Simulation summary

With r2SCAN, we obtain for Rh substituting for Al at the asymmetric 52.2° grain boundary (3 -4 0)/(2 -11 10) (Σ75) in CsCl-type RhAl (lowest arrangement found, 1.5 antisite atoms per nm²) (remark: not checked against measurements) an average segregation energy per antisite atom relative to a substitutional site in bulk RhAl (negative if bound) of -1.76 eV. With r2SCAN-D4//ωB97X-D3(BJ), we obtain for gaseous SiH2(NEtMe) (name: (ethylmethylamido)dihydridosilicon) (remark: not checked against measurements) a vertical IE of 6.98 eV, an adiabatic ionisation potential (AIP) of 6.33 eV, an electron affinity (vertical) of 0.23 eV, an adiabatic EA of 0.97 eV and a vertical detachment energy (VDE) of the anion of 1.76 eV. Calculations on an O atom (bonded to 4 Zn; 2.91 Å from the defect) at an O vacancy holding two H (charge +2; as one H on metal and a hydroxyl; the missing O was bonded to 4 Zn; nearest metals Zn at 2.1 Å, Zn at 2.2 Å, Zn at 2.3 Å, Zn at 2.8 Å and Zn at 3.7 Å) in amorphous Ga-Zn oxide (Ga:Zn = 1:5) with r2SCAN (remark: not checked against measurements; a learned potential made the glass; without the cell's charged background, about 0.2 eV higher per unit of positive charge; with the core hole its sign may differ) yield a ΔE_B(O 1s, initial state) with respect to the pristine-film O average of -0.05 eV and an initial-state chemical shift of the O 1s XPS binding energy from the same atom's defect-free value of 0.21 eV. Calculations on a free-standing 0.8 nm diameter [110] nanowire of W (Im-3m) (14 atoms per repeat) with PBEsol on rescaled r2SCAN geometries (remark: functionals differ widely on its moments) yield an electronic density of states at the Fermi energy, N(E_F) of 1.18 states/(eV atom). Calculations on a single NbOCl2 sheet adopting the NbOI2 crystal structure (+1% biaxial strain, nonpolar reference structure in the polar cell) with r2SCAN (remark: not checked against measurements) yield a ΔE relative to the polar phase of 115.27 meV per 8-atom cell. Calculations on the band of the antisymmetric C-H stretch of CH3 bonded to three Ru (one mode per cell) at the reacting site before the step Me* + H* → CH4 (earlier: CH4 dissociates at a bond to H) on clean Ru(0001) surface (cell area 1.0 nm²) with rev-vdW-DF2 (remark: not checked against measurements) yield a per-cell infrared absorption intensity for light polarized normal to the surface of 0.7 km/mol. Calculations on an O atom (neighbours In at 2.01 Å (which has 5 O), In at 2.07 Å (5 O), In at 2.08 Å (6 O); 2.83 Å from the defect) at an O vacancy (charge 0; the missing O was bonded to 3 In; nearest metals In at 1.7 Å, In at 1.8 Å, In at 2.2 Å, In at 3.2 Å and Ga at 3.6 Å) in amorphous multicomponent oxide with In, Ga and Zn cations in a mole ratio of 3:1:1 (1 eV smearing, energy calibration from the experimental ZnO peak position) with LAK with a full core hole on r2SCAN geometries (remark: not checked against measurements; a learned potential made the glass) yield an O K-edge XANES peak height (absolute cross section, peak 1 of 3) of 0.84 Mb, an O K-edge absorption cross section at the 2nd of 3 peaks of 0.68 Mb and an O K-edge XANES intensity at the top of peak 3 of 3 (as a cross section) of 0.67 Mb. Calculations on gaseous SiHCl3⁻ (doublet, anion of: trichlorosilane (TCS)) with ωB97X-D3(BJ) yield a widest Cl–Si–H angle of 104 °. With r2SCAN, we obtain for an unsupported (111) film with a thickness of 0.95 nm, made of Ag (Fm-3m, cubic) (4 ML thick) (remark: not checked against measurements) a per-atom excess energy E_exc vs. bulk (0 K) of 0.207 eV per atom and an excess energy per unit nominal surface area at 0 K of 0.91 J/m^2. Calculations on GaAs (F-43m) with C on 6.25% of the As sites (1.4×10²¹ cm⁻³) (periodic array of neutral dopants, at the undoped r2SCAN lattice, no spin-orbit coupling) with HSE06 on r2SCAN geometries (remark: not checked against measurements) yield a valence-band shift ΔE_v relative to the undoped crystal, aligned at the host cores of 0.085 eV, a valence-band-edge spectral weight after doping of 96 %, a C share of the VB edge of 3.4 %, a dopant-induced CB edge shift (host-core reference) of -0.180 eV, a Bloch character retained by the conduction band edge of 93 % and a carbon character of the conduction band edge of 4.6 %. Calculations on the reaction Ru(tmm)(CO)3 → Ru(tmm)(CO)2* + CO (Ru(tmm)(CO)3 = tricarbonyl(trimethylenemethane)ruthenium) at a full inhibitor layer of aniline (bound by aniline + OH* → C6H6N* + H2O; 3.9 per nm²), less one molecule per cell, on amorphous Ta2O5 surface with an OH density of 4.7 nm⁻² (1.27 nm² surface unit cell, gas-phase pressure of 10 Pa) with transition-state theory on rev-vdW-DF2//r2SCAN+rVV10 (remark: not checked against measurements; one patch of a glass that a learned potential made; the slab has a lower form; with estimated vibrations) yield a log10(r_net / s⁻¹) per site at 150 °C, competing reactions neglected of -18.7, a log10(r_net / s⁻¹) per site at 250 °C, competing reactions neglected of -15.3 and a log10(r_net / s⁻¹) per site at 350 °C, competing reactions neglected of -13.0. Calculations on wz-GaN:Li,Si with 12.5% Li and 25% Si as percentages of all cation sites (stress-free, Ga30Si12Li6N48 SQS supercell, one configuration) with r2SCAN+rVV10 (remark: not checked against measurements) yield a unit-cell parameter a of 3.115 angstrom and a lattice constant c of 5.069 angstrom.